DFT results

1. tungsten-doped In2O3 (Ia-3) containing 9.5×10²⁰ cm⁻³ of substitutional W_In (3.12% of that sublattice), charge-neutral periodic doping, site bonded to 6 oxygen atoms, cell fixed to the undoped r2SCAN lattice, dopant site symmetry 2, no spin-orbit interaction: LAK on r2SCAN geometries (remark: not checked against measurements; another form is close in energy, and other methods may prefer it) mean energy of the minority-spin W d level in the conduction band (above the valence band edge) 5.24 eV, bottom of the minority-spin W d level in the conduction band (above the valence band edge) 4.85 eV, top of the minority-spin W d level in the conduction band (above the valence band edge) 5.71 eV, filling of the minority-spin W d level in the conduction band 0.0 %, share on W of the minority-spin W d level in the conduction band 46 %
2. crystalline InGaZnO4 (R3m) at a substitutional W doping level of 3.1×10²¹/cm³ (Ga-site fraction 25%), Ga/Zn layer-ordered crystal, periodic neutral dopants on C_s sites, pristine r2SCAN cell, no SOC: LAK on r2SCAN geometries (remark: not checked against measurements; another form is close in energy, and other methods may prefer it; its carriers are neither clearly free nor bound) mean energy of the minority-spin W d level in the conduction band (above the valence band edge) 5.37 eV, bottom of the minority-spin W d level in the conduction band (above the valence band edge) 4.49 eV, top of the minority-spin W d level in the conduction band (above the valence band edge) 6.21 eV, filling of the minority-spin W d level in the conduction band 0.0 %, share on W of the minority-spin W d level in the conduction band 58 %
3. W-doped β-Ga2O3 (C2/m, 4.17% of Ga sites substituted, 1.6×10²¹ cm⁻³), ordered neutral dopants, site CN = 6 (O neighbors), undoped-host lattice (r2SCAN), site sym. m, w/o SOC: TASK on r2SCAN geometries (remark: not checked against measurements) mean energy of the minority-spin W d level in the conduction band (above the valence band edge) 7.26 eV, bottom of the minority-spin W d level in the conduction band (above the valence band edge) 6.86 eV, top of the minority-spin W d level in the conduction band (above the valence band edge) 7.64 eV, filling of the minority-spin W d level in the conduction band 0.0 %, share on W of the minority-spin W d level in the conduction band 56 %
4. crystalline InGaZnO4 (R3m) at a substitutional W doping level of 1.4×10²¹/cm³ (Zn-site fraction 11.1%), Ga/Zn layer-ordered crystal, periodic neutral dopants on C_s sites, pristine r2SCAN cell, no SOC: HSE06 on r2SCAN geometries (remark: not checked against measurements) mean energy of the minority-spin W d level in the conduction band (above the valence band edge) 6.16 eV, bottom of the minority-spin W d level in the conduction band (above the valence band edge) 5.58 eV, top of the minority-spin W d level in the conduction band (above the valence band edge) 6.63 eV, filling of the minority-spin W d level in the conduction band 0.0 %, share on W of the minority-spin W d level in the conduction band 54 %